DFT results

Q: What does DFT-r2SCAN give for heavily antimony-doped ZnTe (F-43m, 1.1×10²¹ dopant atoms/cm³ on 6.25% of the tellurium sites) (ordered doping with neutral centers, lattice parameters constrained to undoped r2SCAN+rVV10 values, excluding spin-orbit coupling) (remark: not checked against measurements)?
A: The free-hole-to-acceptor ratio p/NA is 1.